First-principles data

formula; space group; case; method; remark; result
Ni; -; film with its surfaces parallel to the (110) planes, roughly 7 Å in thickness, outermost Ni sites occupied by Cu; PBEsol; -; "DOS within ~0.2 eV of E_F 1.219 states/eV per atom; spin polarisation near the Fermi level -74.19 %; maximum local spin moment 0.625 Bohr magnetons"
CuAu-ordered Ga2SbAs; P-4m2; -; LDA; -; compression modulus 64 GPa
RbKAl2F8; Cmmm, No. 65; neutral aluminum vacancy, 24-atom cell, μ_i = μ_i(pure element); PBEsol; -; ΔE_f 16.3 eV
TiNbO4; Cmmm, No. 65; (100)-oriented surface, 13.2-Å-thick slab; PBE; -; DOS within ~0.2 eV of E_F 0.468 states/eV per atom
CdCl2-type NiI2; R-3m; sheet, 1 layer; PBE+D3(BJ); not the ground state; maximum local spin moment 1.232 Bohr magnetons
InGaAlAs3; P1, No. 1; neutral arsenic vacancy (site 1 of 6), 24-atom cell, μ_i = μ_i(pure element); revPBE; doubtful: it includes the strain energy of another functional's geometry; ΔE_f 2.6 eV
Z-phase NbCrN; -; -; LDA; -; calculated energy band gap 0.0 eV
WTiO4; Cmmm, No. 65; (010)-oriented surface, 3.4-Å-thick slab; optB88-vdW; -; specific surface energy 1.3 J/m2
InGa3N4; Cm, No. 8; (010)-oriented surface, 6.5-Å-thick slab; r²SCAN+D3(BJ); -; E_vac − E_CBM 4.2 eV
FeAl; Pm-3m; -; LDA; -; magnetic moment 0.3 μB per atom
Li2InAlSe4; I-4, No. 82; substitutional silicon impurity at the aluminum site, 1 of 4 replaced; PBEsol; -; "calculated width of the largest electronic gap close to E_F 1.914 eV; calculated occupied-unoccupied gap 0.000 eV"
Si3CGe2; I-4m2, No. 119; -; PBE; doubtful: it includes the strain energy of another functional's geometry; heat of formation 0.3 eV per atom